In5Rh6La [Cmmm, #65] by HSE06 (remark: doubtful: it includes the strain energy of another functional's geometry) => E_form -0.7 eV atom⁻¹
AlHgCdAgTe4 [I-4, #82] by MS2 (remark: doubtful: it includes the strain energy of another functional's geometry) => E_form -0.3 eV atom⁻¹
Co4Rh [I4/mmm, #139] by HSE06 (remark: doubtful: it includes the strain energy of another functional's geometry) => E_form -0.1 eV atom⁻¹
Al2B5N5As2 [R3m, #160] by rVV10 => E_form -0.4 eV atom⁻¹
Bi2Ba2O5 [Pnma, #62] by PBEsol => E_form -2.0 eV atom⁻¹
Fe4Co3 [R-3m] by LDA (remark: doubtful: it includes the strain energy of another functional's geometry) => E_form 0.1 eV atom⁻¹
Mo2Ta2W5 [Immm, #71] by MACE-MPA-0 (machine-learned potential) => E_form -0.1 eV atom⁻¹
Nb2O3 [R-3, #148] by HSE06 => E_form -2.5 eV atom⁻¹
Au2In3Sb2P3 [Cm, #8] by PBEsol => E_form 0.0 eV atom⁻¹
Zr3Hf2YN6 [C2/m, #12] by HSE06 (remark: doubtful: it includes the strain energy of another functional's geometry) => E_form -1.8 eV atom⁻¹
ordered Mg0.75Hg0.25S0.25Se0.75 [Pm, #6] by MACE-MPA-0 (machine-learned potential) => E_form -1.0 eV atom⁻¹
InCu2Sb [Pmc2_1, #26] by vdW-DF-cx (remark: doubtful: it includes the strain energy of another functional's geometry) => E_form 0.0 eV atom⁻¹